orthorhombic Sr2CaAs2 in No. 72, for T = 300 K by r²SCAN+rVV10 -> cubic force at classical thermal amplitudes (% of harmonic) 18, percentage share of four-phonon interactions in the scattering of heat-conducting phonons 14, coherence contribution to lattice thermal conductivity in percent 11
Ba2La2Se5 in Cmce, at 600 K by r²SCAN+rVV10 -> frequency ω at which the normalized cumulative κL of 100 nm grains reaches 50% 40 cm^-1, frequency ω at which the normalized cumulative κL of 100 nm grains reaches 90% 114 cm^-1
GaSb3(PO4)6 in R3 by r2SCAN (remark: signs depend on the cell's orientation) -> 33 component of the linear electro-optic tensor r -0.15 pm/V, 22 component of the linear electro-optic tensor r 0.13 pm/V, 51 component of the linear electro-optic tensor r -0.10 pm/V, 11 component of the linear electro-optic tensor r -0.07 pm/V, 13 component of the linear electro-optic tensor r 0.04 pm/V, 41 component of the linear electro-optic tensor r -0.03 pm/V
monoclinic Ba2YCoO5 in No. 14 by HSE06 -> high-frequency dielectric constant ε∞ 4.00, refractive index n 2.00, n_max − n_min 0.083, normal-incidence reflectance below the band gap 0.111, electronic polarizability αe 17.8 Å³ per formula unit
rhombohedral InNbO3 in No. 148 by HSE06 + SOC -> intrinsic Saa(900 K) 506 μV K⁻¹, c-axis Seebeck coefficient αc (undoped, T = 900 K) 290 μV K⁻¹
monoclinic RbWO(P2O7) in No. 14, for T = 300 K by r²SCAN+U -> frequency ω at which the normalized cumulative κL of 100 nm grains reaches 50% 52 cm^-1, frequency ω at which the normalized cumulative κL of 100 nm grains reaches 90% 364 cm^-1
orthorhombic HgZnS2 in No. 26, for T = 300 K by r2SCAN -> frequency ω at which the normalized cumulative κL of 100 nm grains reaches 50% 68 cm^-1, frequency ω at which the normalized cumulative κL of 100 nm grains reaches 90% 137 cm^-1
β-copper divanadate in No. 15 by PBEsol+U -> total (electronic + ionic) dielectric constant 9.6